hexagonal Nb<sub>2</sub>CSe<sub>2</sub> [P6<sub>3</sub>mc, hexagonal] by r²SCAN+rVV10 -> shear modulus 46 GPa, Young's modulus 114 GPa
NaTa4Ni20Cu4Te4 [P4/mmm] by r²SCAN -> shear modulus 27 GPa, Young's modulus 71 GPa
orthorhombic K<sub>2</sub>Pt<sub>2</sub>V<sub>2</sub>OS<sub>7</sub> [Pmn2<sub>1</sub>, orthorhombic] by r²SCAN+rVV10 -> shear modulus 7 GPa, Young's modulus 18 GPa
Ra4In7AlTe16 [Pm] by r²SCAN+rVV10 -> shear modulus 11 GPa, Young's modulus 28 GPa
trigonal LiB<sub>3</sub>N [P-3m1, trigonal] by r²SCAN -> shear modulus 82 GPa, Young's modulus 204 GPa
rhombohedral Sc<sub>4</sub>Hf<sub>3</sub>ZrFe<sub>16</sub> [R3m, rhombohedral] by r²SCAN -> shear modulus 84 GPa, Young's modulus 209 GPa
triclinic Y<sub>7</sub>TcSi<sub>8</sub>O<sub>28</sub> [P1, triclinic] by r²SCAN -> shear modulus 60 GPa, Young's modulus 153 GPa
rhombohedral Li<sub>2</sub>SnI<sub>4</sub> [R-3m, rhombohedral] by r²SCAN+rVV10 -> shear modulus 6 GPa, Young's modulus 15 GPa
TiSi2O6 [Cc] by r²SCAN -> shear modulus 15 GPa, Young's modulus 32 GPa
tetragonal BaNiC<sub>2</sub> [I-4m2, tetragonal] by GGA-PBEsol -> shear modulus 22 GPa, Young's modulus 59 GPa
Zr2GaAl3 [P63/mmc] by r²SCAN -> shear modulus 97 GPa, Young's modulus 229 GPa
Ti<sub>2</sub>Cr<sub>2</sub>AlC<sub>3</sub> MAX phase by r²SCAN -> shear modulus 142 GPa, Young's modulus 339 GPa
orthorhombic Pt<sub>2</sub>Si<sub>3</sub> [Pnma, orthorhombic] by r²SCAN -> shear modulus 82 GPa, Young's modulus 210 GPa
Hf26O49Se3 [P1] by r²SCAN -> shear modulus 88 GPa, Young's modulus 226 GPa
K2CaTaAs3 [Pnma] by r²SCAN -> shear modulus 11 GPa, Young's modulus 28 GPa
tetragonal Ta<sub>3</sub>S [P4/nmm, tetragonal] by r²SCAN+D4 -> shear modulus 63 GPa, Young's modulus 155 GPa